Calculated properties

CH₂NC + O → CHNC + OH reaction with all species adsorbed on Ru(0001); r²SCAN+rVV10//rev-vdW-DF2 (remark: not checked against measurements); reaction energy for separately adsorbed reactants and products 0.54 eV
the reaction CH3C(CH3)OH* → CH3C(CH3)O* + H* on Mo(110); rev-vdW-DF2 (remark: not checked against measurements); reaction energy for separately adsorbed reactants and products -1.36 eV